{"formula": "SnO2", "case": "film, in (100) orientation,, ca. 12 Å thick", "xc": "GGA-PBEsol", "electron affinity [eV]": 6.6}
{"formula": "brannerite CdV2O6", "case": "(010)-oriented surface, 7.1 Å thick layer", "xc": "HSEsol", "electron affinity [eV]": 4.5}
{"formula": "AlGa3TeSeS2", "case": "2D sheet", "xc": "r²SCAN", "electron affinity [eV]": 3.9}
{"formula": "Li3PS2Se2", "sg": "P-42_1m", "case": "(100)-oriented surface, 15.4 Å thick layer", "xc": "WC", "electron affinity [eV]": 4.1}
{"formula": "Ge2SeTe", "sg": "P2_1/m", "case": "2D sheet, thickness 1 layer", "xc": "r2SCAN+rVV10", "electron affinity [eV]": 3.3}
{"formula": "hexagonal Na3Sb", "case": "(10-11)-oriented surface, 8.3 Å thick layer", "measured": "Na3Sb (hexagonal, P63/mmc): electron affinity 2.5 eV (n-type)", "xc": "revTPSS", "electron affinity [eV]": 2.2}
{"formula": "α-cristobalite SiO2", "case": "(001)-oriented surface, 7.0 Å thick layer", "measured": "SiO2 (phase not stated): electron affinity 0.9 eV", "xc": "GGA-PBEsol", "electron affinity [eV]": 4.6}
{"formula": "Al2SbP", "sg": "R3m", "case": "(11-20) surface, 8.2 Å film", "xc": "GGA-PBE", "electron affinity [eV]": 4.1}
{"formula": "4H-SnS2", "case": "2D sheet, thickness 1 layer", "measured": "SnS2 (P-3m1): electron affinity 4.16 eV (single crystal, 300 K, slight surface contamination, possible band bending, XPS and IPES)", "xc": "PBE+D3(BJ)", "electron affinity [eV]": 5.2}
{"formula": "Al5Ga3Te4Se4", "case": "V_Se× (site 2 of 3) in a sheet, 32-atom supercell", "xc": "GGA-PBE", "remark": "doubtful", "electron affinity [eV]": 4.2}
{"formula": "YTaO4", "sg": "P2_1", "case": "(100)-oriented surface, 15.5 Å thick layer", "xc": "HSE06@PBE", "electron affinity [eV]": 3.1}
{"formula": "WMoSe4", "sg": "Pmma", "case": "2D sheet, thickness 1 layer", "xc": "optB88-vdW", "electron affinity [eV]": 3.9}